Simulation summary

| Crystal | Symmetry | Functional | Remark | Energy of mixing ΔE_mix (reference states: Sc₄TaN₅ and Sc₄TaP₅, both in space group Immm) [meV atom⁻¹] |
|---|---|---|---|---|
| N2 P3 Sc4 Ta1 | Imm2, no. 44 | vdW-DF2 | doubtful: the cell and its end members may not have kept one structure | 238.8 |